First-principles data

At the r2SCAN+rVV10 level, ZrNbRu4InSn (P4/mmm) shows a shear modulus G of 117 GPa and a Young's modulus E of 299 GPa.

According to DFT-r2SCAN, Pt<sub>2</sub>ThS<sub>4</sub> (#88) has a shear modulus G of 24 GPa and a Young's modulus E of 67 GPa.

At the DFT-r2SCAN level, TlPdTe (Pnma) shows a shear modulus G of 13 GPa and a Young's modulus E of 36 GPa.

According to DFT-r2SCAN, Pt<sub>3</sub>In<sub>2</sub>Se<sub>2</sub> (#166) has a shear modulus G of 13 GPa and a Young's modulus E of 38 GPa.

At the DFT-r2SCAN level, silver chromium disulfide (AgCrS<sub>2</sub>) (#160) shows a shear modulus G of 32 GPa and a Young's modulus E of 86 GPa.

At the r2SCAN+rVV10 level, Ba<sub>2</sub>AuAs (#63) shows a shear modulus G of 9 GPa and a Young's modulus E of 24 GPa.

At the r2SCAN+rVV10 level, Ac<sub>2</sub>O<sub>2</sub>Te (#139) shows a shear modulus G of 36 GPa and a Young's modulus E of 91 GPa.

At the DFT-r2SCAN level, CaZrTa<sub>2</sub>O<sub>2</sub>N<sub>4</sub> (#1) shows a shear modulus G of 86 GPa and a Young's modulus E of 225 GPa.

According to DFT-PBEsol, Sc<sub>2</sub>PbC (#166) has a shear modulus G of 59 GPa and a Young's modulus E of 146 GPa.

At the DFT-r2SCAN level, boron nitride (BN) (#44) shows a shear modulus G of 96 GPa and a Young's modulus E of 242 GPa. In experiments on BN (cubic, F-43m), the shear modulus is 405 GPa (polycrystal, 298 K, binderless sintered, grain size 2-12 um). In experiments on BN (α, P63/mmc), the Young's modulus is 84.83 GPa (ceramic, 298 K, hot-pressed, parallel to pressing direction).

At the DFT-PBEsol level, ScNb<sub>5</sub>C<sub>6</sub> (#12) shows a shear modulus G of 212 GPa and a Young's modulus E of 514 GPa.

According to r2SCAN+rVV10, Au<sub>3</sub>SbS<sub>3</sub> (#161) has a shear modulus G of 17 GPa and a Young's modulus E of 45 GPa.